compound	case	method	nearest-neighbor distance from the molecule's I to surface Ru [angstrom]	nearest-neighbor distance from the molecule's Ti to surface Ru [angstrom]	vertical position of the precursor's Ti atom relative to the topmost non-hydrogen atom of the unperturbed layer, positive above [angstrom]	total Bader charge of the adsorbed molecule [e]
clean (0001) facet of Ru	TiI4 adsorbed on a full inhibitor layer of aniline (bound by aniline → C6H6N* + ½ H2; 1.9 per nm²), 1.57 nm² supercell	r2SCAN+rVV10	2.71	2.41	-0.1	-0.17